First-principles data

1. (11-20) MgZnGa surface (P-6m2, No. 187), 10.8 Å slab: HSEsol calculated band gap Eg 0.00 eV